Computed values

crystal; case; functional; remark; result
atomic N adsorbed on GaN(10-10), with one OH on each top Ga and one H on each top N; adsorbate surface density 1.01 × 10¹⁸ m⁻²; ωB97M-V//r²SCAN+rVV10; "not checked against measurements; at best metastable, as a reacted form is lower in r2SCAN+rVV10; a bond of the surface opens"; "adsorption energy (negative if bound) -0.88 eV; adsorption energy (against half a free N2 molecule) 4.12 eV"
RuCp2 adsorbed on Ru(10-15) precovered with 8.9 CO per nm²; 1.69 nm² cell; rev-vdW-DF2; "this method missed its lab check on clean surfaces; an adsorbate's ring lies on the surface, and has nearly left its metal"; adsorption energy (negative if bound) -1.83 eV
N2O adsorbed on Mo(110) precovered with 1.1 PhMe per nm²; 1.75 nm² surface supercell; r²SCAN+rVV10//rev-vdW-DF2; "the same calculation in rev-vdW-DF2 missed its lab check on clean surfaces; an adsorbed state may be short-lived; it may split as it lands"; adsorption energy (negative if bound) -2.59 eV
HCOOH adsorbed on Ir(211) precovered with 9.1 CO per nm²; 1.09 nm² cell; rev-vdW-DF2; this method missed its lab check on clean surfaces; "adsorption energy (negative if bound) -0.60 eV; change in adsorption energy from the clean surface (positive if weaker) 0.52 eV"
Rh(EtCp)(cod) adsorbed on Rh(100); cod: 1,5-cyclooctadiene; RPBE//rev-vdW-DF2; "the same calculation in rev-vdW-DF2 missed its lab check; an adsorbed state has a lower form, perhaps behind a barrier"; "adsorption energy (negative if bound) 0.12 eV; formation energy (against Rh(s), CH4(g) and H2(g)) 17.48 eV"
SiMe3(OMe) adsorbed on bare monoclinic HfO2(-111); molecular adsorption, coverage 0.76 nm⁻²; r²SCAN+rVV10; not checked against measurements; adsorption energy (negative if bound) -1.38 eV